formula	symmetry	system	functional	remark	result
As2Se3 (diarsenic triselenide)	C2/m	palladium-for-arsenic substitution (PdAs), on the 4i site with 3 Se neighbours at a mean 2.47 Å	r2SCAN+rVV10	-	Bader charge of the Pd atom in charge state +1 0.21 e; Bader charge of the Pd atom in charge state -1 0.20 e; Bader charge of the Pd atom in charge state -3 0.02 e
zinc-blende GeSi	F-43m	Pd on Ge's site	DFT (r2SCAN)	-	Bader charge of the Pd atom in charge state +1 -0.93 e
paraguanajuatite (dibismuth triselenide)	-	palladium interstitial defect (Pd_i)	r2SCAN+rVV10	this charge state isn't settled	Bader charge of the Pd atom in charge state +2 0.33 e